{"formula": "interstitial O near the a-HfO₂/a-InGaZn₄O₇ interface", "case": "3.3 Å into the amorphous InGaZn4O7 from interface 1, bonded to 1 O + 2 Zn at charge 0, bonded to 1 Hf + 3 Zn at charge -2", "xc": "HSE06", "remark": "one site in one model; the defect moves or rebonds away from this site; its depth differs with its charge", "net spin moment (charge state -2) [μB]": 0.00, "length of the O atom's shortest bond, to Zn (charge state -2) [Å]": 1.886, "intrinsic atomic orbital (IAO) charge of the O atom (charge state -2) [e]": -1.28}
{"formula": "V_O defect in amorphous InGaZnO₄ with a low density of 5.53 g/cm³", "case": "mean value for oxygen sites that each bond to 4 indium atoms", "xc": "r2SCAN", "remark": "a learned potential made the glass; not checked against measurements", "energy relative to the average O site (charge +2) [eV]": -0.09}
{"formula": "thermal ALD of Mo on Mo(110) from MoBr4, then (CH3)2NNH2", "case": "doses: 10 Pa for 2 s then 100 Pa for 10 s, with 5 s purges", "xc": "a mean-field microkinetic model on r2SCAN+rVV10//rev-vdW-DF2 (worse than guessing on published processes)", "remark": "this model missed its lab check; no growth of Mo, with solid MoBr2 favoured; that may be false, as this functional puts deposition too far uphill", "net Mo growth per cycle (100 °C) [atoms/nm²]": 0.00}
{"formula": "decomposition step of surface-bound cyclic C(CHCH)CCHCHCHCH to cyclic C(CCH)CCHCHCHCH plus adsorbed H on Ru(10-15)", "xc": "rev-vdW-DF2", "C-H distance in the transition state (breaking bond) [Å]": 1.57, "magnitude of the transition state's imaginary frequency (rigid slab) [cm-1]": 829, "net Bader charge on the adsorbate in the transition state [e]": -1.20, "zero-point correction to the forward barrier [eV]": -0.12}
{"formula": "bare monoclinic HfO₂(001) substrate", "case": "ordered monolayer of the amine C6H7N (R-NH2 → RNH2*, R = phenyl), coverage 2.53 molecules nm⁻², 2 per surface cell", "xc": "rev-vdW-DF2", "remark": "includes a rearrangement of the surface", "mean number of bonds to the surface [per molecule]": 1.5, "mean bond length from the molecule's N to the surface's Hf [Å]": 2.34, "bond length from the molecule's C to the surface's Hf [Å]": 2.97}
{"formula": "amorphous oxide with a metal composition of In:Ga:Zn = 1:1:2", "case": "In atom (neighbours O at 2.06, 2.08, 2.14 and 2.26 Å; nearest metal Zn at 2.99 Å; 3.03 Å from the defect) with the most spin in its sphere at an O vacancy holding one H (charge 0; as H on metal; the missing O was bonded to 1 In and 2 Zn; nearest metals Zn at 1.8 Å, Zn at 2.2 Å, Zn at 2.8 Å, In at 3.0 Å and Zn at 3.3 Å)", "xc": "LAK on r2SCAN geometries", "remark": "a learned potential made the glass; it may ionize in a larger cell; this form is never the stable one in HSE06", "net s spin on the atom (in its PAW sphere) [electrons]": 0.085, "net p spin on the atom (in its PAW sphere) [electrons]": 0.067, "net d spin on the atom (in its PAW sphere) [electrons]": 0.014}
{"formula": "rhombohedral B₁₃C₂", "xc": "optB88-vdW//rev-vdW-DF2", "remark": "not checked against measurements", "harmonic free energy of formation at 200 °C [eV/atom]": -0.108, "harmonic free energy of formation at 300 °C [eV/atom]": -0.109, "harmonic free energy of formation at 400 °C [eV/atom]": -0.110}
{"formula": "gaseous Ta(NtBu)Br⁻", "case": "doublet, anion of: bromo(tert-butylimido)tantalum", "xc": "ωB97X-D3(BJ)", "Ta-N distance [Å]": 1.788, "Ta-Br distance [Å]": 2.587, "Br-Ta-N angle [degrees]": 179}
{"formula": "diamond-cubic Ge", "sg": "Fd-3m", "case": "Ni on Ge's site, net spin 1 μB at charge -1 and 2 μB at charge -2", "xc": "r2SCAN + one-dimensional multiphonon theory with HSE06 coupling", "remark": "the spin is unsure; other routes probably dominate; such values missed their lab check badly, and real capture can be far faster", "direct multiphonon capture cross-section at 300 K (electron capture at charge -1) [cm²]": 8.4e-18}
{"formula": "gas-phase dissociative ionization e⁻ + Sn(iPr)(NMe2) → Sn(NMe2) + iPr⁺ + 2 e⁻", "xc": "PBE0-D3(BJ)//ωB97X-D3(BJ)", "remark": "not checked against measurements", "thermochemical threshold energy at 0 K [eV]": 9.32}
{"formula": "gaseous HfCp2Br⁻", "case": "singlet, anion of: bromobis(cyclopentadienyl)hafnium", "xc": "ωB97X-D3(BJ)", "Hirshfeld charge on the Hf atom [e]": 0.28, "Hirshfeld charge on each cyclopentadienyl ligand [e]": -0.46, "Hirshfeld charge on the Br atom [e]": -0.36}
{"formula": "gaseous FeI2(CO)2", "case": "name: dicarbonyldiiodoiron", "xc": "ωB97M-V//ωB97X-D3(BJ)", "remark": "not checked against measurements; a ground state's spin is unsure", "adiabatic electron affinity [eV]": 2.84}
{"formula": "4H-SiC", "sg": "P63mc", "case": "Co migration by the interstitial mechanism, path: the lowest for long-range travel within one plane, charge +1", "xc": "HSE06", "remark": "the supercell may bias an open shell's anisotropy; not checked against measurements", "lowest principal value of the saddle's elastic dipole less the ground state's orientation average (positive if it expands the crystal) [eV]": -0.6, "middle principal value of the saddle's elastic dipole less the ground state's orientation average (positive if it expands the crystal) [eV]": 9.1, "highest principal value of the saddle's elastic dipole less the ground state's orientation average (positive if it expands the crystal) [eV]": 17.8}
{"formula": "amorphous SiO2 with 4.1 OH per nm²", "case": "reaction [C4H9O3P]H* + HfCp(NMe2)3 → [C4H9O3P]Hf(C5H5)(NMe2)2* + HNMe2 (HfCp(NMe2)3 = (cyclopentadienyl)tris(dimethylamido)hafnium) at a full inhibitor layer of butylphosphonic acid (bound by BuPO3H2 + OH* → PC4H10O3* + H2O; 3.4 per nm²), 1.45 nm² cell, gas at 10 Pa", "xc": "transition-state theory on ωB97M-V//r2SCAN+rVV10", "remark": "not checked against measurements; from a constrained structure, not a true saddle; one patch of a glass that a learned potential made; the slab has a lower form; the top may be a constrained point on the way into the layer; with estimated vibrations", "Arrhenius activation energy of the reaction from the adsorbed state (250 °C) [eV]": 0.34, "log10 of the rate constant of the reaction from the adsorbed state in s⁻¹ (250 °C)": 7.0, "log10 of the reverse rate constant in s⁻¹ (250 °C)": -3.8, "log10 of the reaction probability per collision (250 °C)": -5.2}
{"formula": "gaseous FeO(OH)2", "case": "name: dihydroxooxoiron", "xc": "ωB97M-V//ωB97X-D3(BJ)", "remark": "not checked against measurements; a ground state's spin is unsure; spin-contaminated", "adiabatic ionization energy [eV]": 10.19}
{"formula": "AlNi", "sg": "Pm-3m", "case": "F trapped at a vacancy of Ni, F coordination: 2 Al, incl. E_f(V_Ni) vs. elemental Ni, F source: F₂ gas", "xc": "r2SCAN", "remark": "not checked against measurements", "solution energy (without zero-point energy) [eV]": -0.77, "solution energy (with zero-point energy) [eV]": -0.77}
{"formula": "MgO", "sg": "Fm-3m", "case": "interstitial Cu diffusion, path: the lowest for long-range travel, charge +1", "xc": "HSE06", "remark": "not checked against measurements", "lowest principal value of the saddle's elastic dipole less the ground state's orientation average (positive if it expands the crystal) [eV]": -11.8, "middle principal value of the saddle's elastic dipole less the ground state's orientation average (positive if it expands the crystal) [eV]": 3.4, "highest principal value of the saddle's elastic dipole less the ground state's orientation average (positive if it expands the crystal) [eV]": 12.0}
{"formula": "gas-phase reaction SiH3N(C(CH3)(NCH(CH3)2))(CH(CH3)2) → SiH3N(C(CH3)(NCH(CH3)2))(CHCH3) + CH3", "xc": "a collision-limit estimate on PBE0-D3(BJ) with Lindemann falloff", "remark": "not checked against measurements", "log10 of an upper bound on the rate constant in s⁻¹ (300 °C, in 100 Pa of N2)": -7.9}
{"formula": "hydroxylated monoclinic ZrO2(-111), with 4.5 bridging OH per nm²", "case": "reaction O-H* + Ru(EtCp)(NC4H4) → O-Ru(NC4H4)* + EtCpH (Ru(EtCp)(NC4H4) = (ethylcyclopentadienyl)(pyrrolyl)ruthenium), 1.33 nm² cell", "xc": "optB88-vdW//r2SCAN+rVV10", "remark": "r2SCAN+rVV10 missed its lab check on barriers; a higher saddle may lie on the way", "activation barrier (from the adsorbed state) [eV]": 1.87, "transition-state energy (relative to the separated reactants) [eV]": 0.16}
{"formula": "Mg₃Pt", "sg": "P6₃/mmc", "case": "r²SCAN geometry", "xc": "r2SCAN + Boltzmann transport with a constant mean free path", "remark": "this method missed its lab check; a component's sign depends on the scattering that is assumed; the bands' parts of the mean Hall coefficient nearly cancel, so unequal scattering could change even its sign", "ordinary weak-field Hall coefficient at 295 K (negative if electron-like) (field along a) [×10⁻¹⁰ m³/C]": -0.357, "ordinary weak-field Hall coefficient at 295 K (negative if electron-like) (field along c) [×10⁻¹⁰ m³/C]": 1.22, "ordinary weak-field Hall coefficient at 295 K (negative if electron-like) (averaged over directions) [×10⁻¹⁰ m³/C]": 0.170}
{"formula": "Si-terminated TaSi₂(10-12) slab with O substituted at one Si site 0.4 Å below the surface", "case": "O does not stay on-site when relaxed", "xc": "RPBE on rescaled rev-vdW-DF2 geometries", "remark": "the same calculation in rev-vdW-DF2 missed its lab check on pure metals", "substitution energy (O taken from gaseous H2O minus H2, Si returned to solid Si) [eV]": -0.38, "segregation energy (from the like site 4.2 Å deep, negative if this site is favored) [eV]": -3.42}
{"formula": "bare WC(0001), ending in W", "case": "reaction Hf(NMe2)4 → C8H23HfN4* + H* (by C-H scission; Hf(NMe2)4 = tetrakis(dimethylamido)hafnium), 0.88 nm² supercell", "xc": "r2SCAN+rVV10", "remark": "crowded by its periodic images", "C-H distance at the transition state (a bond that the reaction breaks) [Å]": 1.53, "lower bound on the transition state's imaginary frequency [cm-1]": 1130, "zero-point correction to the transition-state energy (relative to the separated reactants) [eV]": -0.13}
{"formula": "splitting of an adsorbed H₂ molecule into 2 H adatoms on H-precovered Rh(111), initial H coverage 13.9 nm⁻²", "case": "surface cell area 1.01 nm²", "xc": "RPBE//rev-vdW-DF2", "remark": "the saddle is mainly another motion than the bond's breaking", "activation barrier from the adsorbed reactant [eV]": 0.00, "reverse activation barrier from the separately adsorbed products [eV]": 0.71, "energy of the transition state relative to the gas-phase reactant [eV]": 0.08, "energy of the transition state less that on the clean surface, both relative to the gas [eV]": 0.27}
{"formula": "gas-phase reaction SbMe2(NMe2) → SbMe2 + NMe2", "xc": "PBE0-D3(BJ)", "Sb-N distance to the leaving ligand in the reactant [Å]": 2.040, "total Wiberg-Mayer bond order to the leaving ligand": 0.84, "relaxed force constant of the bond that breaks [N/m]": 239, "Bader charge on the leaving ligand in the reactant [e]": -0.53, "electronic dissociation energy to unrelaxed fragments [kJ/mol]": 223}
{"formula": "Al₃Hf₄", "sg": "P6/mmm", "case": "r²SCAN geometry", "xc": "r2SCAN + SOC", "product ρλ of resistivity and mean free path (constant mean free path, along a) [×10⁻¹⁶ Ω m²]": 37.1, "product ρλ of resistivity and mean free path (constant mean free path, along c) [×10⁻¹⁶ Ω m²]": 12.6, "product ρλ of resistivity and mean free path (constant mean free path, from the conductivity's mean over directions) [×10⁻¹⁶ Ω m²]": 22.5}
{"formula": "amorphous In₂O₃", "case": "O atom (bonded to 3 In; 2.41 Å from the defect) at an O vacancy (charge 0; the missing O was bonded to 4 In; nearest metals In at 1.8 Å, In at 2.2 Å, In at 2.9 Å, In at 3.0 Å and In at 3.1 Å)", "xc": "r2SCAN", "remark": "such values missed their lab check; a learned potential made the glass; it may ionize in a larger cell; includes a lasting rearrangement of the glass", "quadrupole coupling C_Q of ¹⁷O [MHz]": 6.27, "field-gradient asymmetry η": 0.26}
{"formula": "a shorted capacitor of wurtzite AlN (0001) between N-ended HfN(111) electrodes", "case": "8 cation planes thick, rock-salt HfN strained to fit the film, abrupt single-domain model", "xc": "LDA on r2SCAN+rVV10 geometries", "remark": "the same calculation in r2SCAN+rVV10 missed its lab check; includes any change in the interface's bonding", "change in the electron barrier on polarization switching (pointing away from the electrode minus toward it) [eV]": -1.59}
{"formula": "the gas-phase dissociative ionization e⁻ + Ga(OMe)3 → Ga(OMe)2 + OCH3⁺ (rearranged) + 2 e⁻", "xc": "PBE0-D3(BJ)//ωB97X-D3(BJ)", "remark": "not checked against measurements", "thermochemical threshold energy at 0 K [eV]": 10.82}
{"formula": "sinoite (N₂OSi₂)", "case": "Al–H defect pair (Al_Si–Hᵢ), charge -1, spin 1/2, about C1 symmetry, nucleus: Al with 1 O at 1.71 Å and 3 N at 1.83 to 1.84 Å, part of the defect, 3.29 Å from the atom with the most spin", "xc": "PBEsol on HSE06 geometries", "remark": "this charge is never the stable one; the isotropic part lacks core polarization", "isotropic ²⁷Al hyperfine coupling a [MHz]": -1.35, "axial ²⁷Al hyperfine coupling b (A∥ = a + 2b) [MHz]": 0.46}
{"formula": "Zr", "sg": "P63/mmc", "case": "N trapped at a vacancy, N next to 5 Zr, including the vacancy's formation, N taken from NH3 with release of H2", "xc": "r2SCAN", "remark": "not checked against measurements; a site further from the vacancy may bind it more", "solution energy (without zero-point energy) [eV]": -0.33, "solution energy (with zero-point energy) [eV]": -0.77}
{"formula": "Si(100)-(2×1), with one H on each dimer atom", "case": "reaction PCl3 → PCl2* + Cl*, 1.18 nm² cell, gas at 10 Pa", "xc": "transition-state theory on rev-vdW-DF2//r2SCAN+rVV10", "remark": "this method missed its lab check on sticking probabilities; with estimated vibrations", "log10 of the rate constant of the reaction from the adsorbed state in s⁻¹ (250 °C)": -2.4}
{"formula": "the reaction HCN* → CH* + N* on Ir(111)", "xc": "rev-vdW-DF2", "remark": "not checked against measurements", "reaction energy (each species adsorbed separately) [eV]": -0.89}